Simulation summary

largely disordered NiPb/Al2O3 interface, interfacial oxygen 7 nm⁻² by r²SCAN (remark: a learned potential made the glass; this method failed its lab check) -> effective work function 4.944 eV
V3Ba/SiO2 interface by r²SCAN (remark: a learned potential made the glass) -> effective work function 2.690 eV, workfunction of the detached gate metal 2.234 eV
CaCr on amorphous ZrO2 by r²SCAN (remark: a learned potential made the glass; this method failed a lab check: effective work function on HfO₂) -> effective work function 3.583 eV
crystalline Ti/Al2O3 interface, interfacial oxygen 4.5 nm⁻² by r²SCAN (remark: a learned potential made the glass; this method failed its lab check) -> effective work function 3.673 eV
crystalline Nb3HfN4/HfO2 interface, interfacial oxygen 2 nm⁻² by r²SCAN (remark: a learned potential made the glass; this method failed its lab check) -> effective work function 4.284 eV
CaCo/SiO2 interface by r²SCAN (remark: a learned potential made the glass) -> effective work function 2.918 eV, workfunction of the detached gate metal 2.688 eV, unrelaxed W_sep 1.986 J m-2
crystalline Pt3Ti/HfSiO4 interface, interfacial oxygen 4.5 nm⁻² by r²SCAN (remark: a learned potential made the glass; this method failed its lab check) -> effective work function 5.640 eV
AlRu/ZrO2 interface by r²SCAN (remark: a learned potential made the glass; this method failed a lab check: effective work function on HfO₂) -> effective work function 3.922 eV
crystalline Nb3Pt/Al2O3 interface, interfacial oxygen 4.5 nm⁻² by r²SCAN (remark: a learned potential made the glass; this method failed its lab check) -> effective work function 4.470 eV
crystalline Ti3Tl/ZrO2 interface by r²SCAN (remark: a learned potential made the glass; this method failed its lab check) -> effective work function 3.544 eV
crystalline Ti3Re/Al2O3 interface, interfacial oxygen 7 nm⁻² by r²SCAN (remark: a learned potential made the glass; this method failed its lab check) -> effective work function 3.548 eV
crystalline W3TaN4/ZrO2 interface, interfacial oxygen 4.5 nm⁻² by r²SCAN (remark: a learned potential made the glass; this method failed its lab check) -> effective work function 4.677 eV
largely disordered LuRe on amorphous ZrO2 with 7 O/nm² between them by r²SCAN (remark: a learned potential made the glass; this method failed its lab check) -> effective work function 3.416 eV
Mg/HfSiO4 interface by r²SCAN (remark: a learned potential made the glass; this method failed a lab check: effective work function on HfO₂) -> effective work function 3.624 eV
HfTi/HfSiO4 interface by r²SCAN (remark: a learned potential made the glass; this method failed a lab check: effective work function on HfO₂) -> effective work function 4.040 eV
crystalline MoTi on amorphous Al2O3 by r²SCAN (remark: a learned potential made the glass; this method failed its lab check) -> effective work function 4.110 eV